First-principles data

r2SCAN+D3(BJ)-ATM predicts that BeSe2 (Pa-3) (remark: doubtful) has a mean electronic relative permittivity of 10.83 and a long-wavelength refractive index (mean over directions) of 3.291.
GGA-PBEsol gives Be$_{2}$Cd$_{3}$Se$_{2}$Te$_{3}$ (Imm2) (at p = 2 GPa) (remark: without LO-TO splitting) a highest zone-center phonon frequency of 494 cm⁻¹.
HSE predicts that CsAgCdO$_{2}$ (C2/m) has a calculated smallest direct gap of 1.263 eV.
HSE gives SrPdCd (P$\bar{6}$m2) (remark: doubtful: it includes the strain energy of another functional's geometry) a formation energy of -0.57 eV per atom.
GGA-PBEsol predicts that ScAuO$_{2}$ (P6$_{3}$/mmc) (biaxially strained by +0.5% in the (0001) plane) has a volume of 13.6 Å³ per atom.
HSE predicts that InBiTe$_{2}$ (R3m) has a calculated smallest direct gap of 0.649 eV and a hole mass (harmonic mean over directions) of 0.249 m_e.
GGA-PBEsol gives Sc$_{2}$GaN$_{3}$ (Immm) a calculated smallest direct gap of 1.643 eV.
GGA-PBEsol gives Ga5P4Sb (Cm) a volume of 21.6 Å³ per atom.
HSE gives LiCu$_{2}$BiS$_{4}$ (I$\bar{4}$2m) (biaxially strained by -0.75% in the (001) plane) (remark: without LO-TO splitting) a highest zone-center phonon frequency of 390 cm⁻¹.
B3LYP+SOC predicts that CdIn$_{2}$GeSbAs$_{3}$ (Cm) (+1.5% strain along [010], no Poisson relaxation) has an energy relative to the unstrained cell of 1.724 meV/atom and a uniaxial stress, positive in tension of 1.207 GPa.
PET-OMat-S (machine-learned potential) gives ZrCrAu$_{8}$ (P4/m) a lowest optical phonon at the zone centre (negative if imaginary) of 54.39 cm⁻¹.
GGA-PBEsol gives CuNi$_{2}$Si (P4/mmm) a resistivity at 300 K of 11.0 μΩ cm.